First-principles data

We ran binary-encounter-Bethe (BEB) theory on Hartree-Fock orbitals with an ωB97M-V threshold on gaseous Si(SiH3)Cl3 (name: trichloro(silyl)silane) (remark: not checked against measurements) and found that its k_iz (Maxwellian, T_e = 2 eV) is 2.3e-16 m³/s, its k_iz (Maxwellian, T_e = 3 eV) is 2.4e-15 m³/s, its k_iz (Maxwellian, T_e = 5 eV) is 1.9e-14 m³/s and its k_iz (Maxwellian, T_e = 10 eV) is 1.1e-13 m³/s.
When gaseous COS (name: carbonyl sulfide) is calculated with binary-encounter-Bethe (BEB) theory on Hartree-Fock orbitals with an ωB97M-V threshold (remark: not checked against measurements), the k_iz (Maxwellian, T_e = 2 eV) is 1.2e-16 m³/s, the k_iz (Maxwellian, T_e = 3 eV) is 1e-15 m³/s, the k_iz (Maxwellian, T_e = 5 eV) is 7e-15 m³/s and the k_iz (Maxwellian, T_e = 10 eV) is 3.8e-14 m³/s.
When gaseous CrO2Br (name: bromodioxochromium) is calculated with binary-encounter-Bethe (BEB) theory on Hartree-Fock orbitals with an ωB97M-V threshold (remark: not checked against measurements; its ionization threshold is unsure; Hartree-Fock's electronic state may differ from DFT's), the k_iz (Maxwellian, T_e = 2 eV) is 1.6e-16 m³/s, the k_iz (Maxwellian, T_e = 3 eV) is 1.5e-15 m³/s, the k_iz (Maxwellian, T_e = 5 eV) is 1e-14 m³/s and the k_iz (Maxwellian, T_e = 10 eV) is 5.7e-14 m³/s.
We ran binary-encounter-Bethe (BEB) theory on Hartree-Fock orbitals with an ωB97M-V threshold on gaseous GaEt3 (name: triethylgallium (TEGa)) (remark: not checked against measurements) and found that its k_iz (Maxwellian, T_e = 2 eV) is 5.9e-16 m³/s, its k_iz (Maxwellian, T_e = 3 eV) is 4.3e-15 m³/s, its k_iz (Maxwellian, T_e = 5 eV) is 2.7e-14 m³/s and its k_iz (Maxwellian, T_e = 10 eV) is 1.4e-13 m³/s.
When gaseous GaFCl2 (name: dichlorofluorogallium) is calculated with binary-encounter-Bethe (BEB) theory on Hartree-Fock orbitals with an ωB97M-V threshold (remark: not checked against measurements), the k_iz (Maxwellian, T_e = 2 eV) is 8e-17 m³/s, the k_iz (Maxwellian, T_e = 3 eV) is 9.8e-16 m³/s, the k_iz (Maxwellian, T_e = 5 eV) is 8.5e-15 m³/s and the k_iz (Maxwellian, T_e = 10 eV) is 5.3e-14 m³/s.
We ran binary-encounter-Bethe (BEB) theory on Hartree-Fock orbitals with an ωB97M-V threshold on gaseous Ni(CNMe) (name: (methyl isocyanide)nickel) (remark: not checked against measurements; its ionization threshold is unsure; Hartree-Fock's electronic state may differ from DFT's) and found that its k_iz (Maxwellian, T_e = 2 eV) is 1.1e-15 m³/s, its k_iz (Maxwellian, T_e = 3 eV) is 4.4e-15 m³/s, its k_iz (Maxwellian, T_e = 5 eV) is 1.7e-14 m³/s and its k_iz (Maxwellian, T_e = 10 eV) is 6.5e-14 m³/s.
We ran binary-encounter-Bethe (BEB) theory on Hartree-Fock orbitals with an ωB97M-V threshold on gaseous AsH2(OH) (name: hydroxyarsine) (remark: not checked against measurements) and found that its k_iz (Maxwellian, T_e = 2 eV) is 1.5e-16 m³/s, its k_iz (Maxwellian, T_e = 3 eV) is 1.3e-15 m³/s, its k_iz (Maxwellian, T_e = 5 eV) is 8.3e-15 m³/s and its k_iz (Maxwellian, T_e = 10 eV) is 4.3e-14 m³/s.
When gaseous IrBr(CO)3 (name: bromotricarbonyliridium) is calculated with binary-encounter-Bethe (BEB) theory on Hartree-Fock orbitals with an ωB97M-V threshold (remark: not checked against measurements; Hartree-Fock's electronic state may differ from DFT's), the k_iz (Maxwellian, T_e = 2 eV) is 5e-16 m³/s, the k_iz (Maxwellian, T_e = 3 eV) is 3.7e-15 m³/s, the k_iz (Maxwellian, T_e = 5 eV) is 2.2e-14 m³/s and the k_iz (Maxwellian, T_e = 10 eV) is 1.1e-13 m³/s.
We ran binary-encounter-Bethe (BEB) theory on Hartree-Fock orbitals with an ωB97M-V threshold on gaseous ScMe (name: methylscandium) (remark: not checked against measurements; its ionization threshold is unsure; Hartree-Fock's electronic state may differ from DFT's; spin-contaminated) and found that its k_iz (Maxwellian, T_e = 2 eV) is 2e-15 m³/s, its k_iz (Maxwellian, T_e = 3 eV) is 7.9e-15 m³/s, its k_iz (Maxwellian, T_e = 5 eV) is 2.8e-14 m³/s and its k_iz (Maxwellian, T_e = 10 eV) is 9e-14 m³/s.
When gaseous SFCl (name: chlorofluorosulfur) is calculated with binary-encounter-Bethe (BEB) theory on Hartree-Fock orbitals with an ωB97M-V threshold (remark: not checked against measurements), the k_iz (Maxwellian, T_e = 2 eV) is 1.6e-16 m³/s, the k_iz (Maxwellian, T_e = 3 eV) is 1.3e-15 m³/s, the k_iz (Maxwellian, T_e = 5 eV) is 8.4e-15 m³/s and the k_iz (Maxwellian, T_e = 10 eV) is 4.5e-14 m³/s.
When gaseous SiMe3(SMe) (name: (methanethiolato)trimethylsilane) is calculated with binary-encounter-Bethe (BEB) theory on Hartree-Fock orbitals with an ωB97M-V threshold (remark: not checked against measurements), the k_iz (Maxwellian, T_e = 2 eV) is 5.6e-16 m³/s, the k_iz (Maxwellian, T_e = 3 eV) is 4.1e-15 m³/s, the k_iz (Maxwellian, T_e = 5 eV) is 2.6e-14 m³/s and the k_iz (Maxwellian, T_e = 10 eV) is 1.3e-13 m³/s.
We ran binary-encounter-Bethe (BEB) theory on Hartree-Fock orbitals with an ωB97M-V threshold on gaseous Rh(NH2)(OAc)2 (name: bis(acetato)(amido)rhodium) (remark: not checked against measurements; its ionization threshold is unsure; Hartree-Fock's electronic state may differ from DFT's) and found that its k_iz (Maxwellian, T_e = 2 eV) is 3.6e-16 m³/s, its k_iz (Maxwellian, T_e = 3 eV) is 2.9e-15 m³/s, its k_iz (Maxwellian, T_e = 5 eV) is 2e-14 m³/s and its k_iz (Maxwellian, T_e = 10 eV) is 1.2e-13 m³/s.
When gaseous W(CO)4(NH3) (name: amminetetracarbonyltungsten) is calculated with binary-encounter-Bethe (BEB) theory on Hartree-Fock orbitals with an ωB97M-V threshold (remark: not checked against measurements; Hartree-Fock's electronic state may differ from DFT's), the k_iz (Maxwellian, T_e = 2 eV) is 1.4e-15 m³/s, the k_iz (Maxwellian, T_e = 3 eV) is 7.1e-15 m³/s, the k_iz (Maxwellian, T_e = 5 eV) is 3.2e-14 m³/s and the k_iz (Maxwellian, T_e = 10 eV) is 1.4e-13 m³/s.
When gaseous TiCp2Me (name: bis(cyclopentadienyl)(methyl)titanium) is calculated with binary-encounter-Bethe (BEB) theory on Hartree-Fock orbitals with an ωB97M-V threshold (remark: not checked against measurements; Hartree-Fock's electronic state may differ from DFT's), the k_iz (Maxwellian, T_e = 2 eV) is 2.1e-15 m³/s, the k_iz (Maxwellian, T_e = 3 eV) is 1.1e-14 m³/s, the k_iz (Maxwellian, T_e = 5 eV) is 5.1e-14 m³/s and the k_iz (Maxwellian, T_e = 10 eV) is 2.2e-13 m³/s.
When gaseous Sn(iPr)(NMe2)2 (name: bis(dimethylamido)(isopropyl)tin) is calculated with binary-encounter-Bethe (BEB) theory on Hartree-Fock orbitals with an ωB97M-V threshold (remark: not checked against measurements), the k_iz (Maxwellian, T_e = 2 eV) is 1.2e-15 m³/s, the k_iz (Maxwellian, T_e = 3 eV) is 7.2e-15 m³/s, the k_iz (Maxwellian, T_e = 5 eV) is 4e-14 m³/s and the k_iz (Maxwellian, T_e = 10 eV) is 2e-13 m³/s.
When gaseous AsOBr2 (name: dibromooxoarsenic) is calculated with binary-encounter-Bethe (BEB) theory on Hartree-Fock orbitals with an ωB97M-V threshold (remark: not checked against measurements; its ionization threshold is unsure), the k_iz (Maxwellian, T_e = 2 eV) is 2.5e-16 m³/s, the k_iz (Maxwellian, T_e = 3 eV) is 2.3e-15 m³/s, the k_iz (Maxwellian, T_e = 5 eV) is 1.6e-14 m³/s and the k_iz (Maxwellian, T_e = 10 eV) is 8.4e-14 m³/s.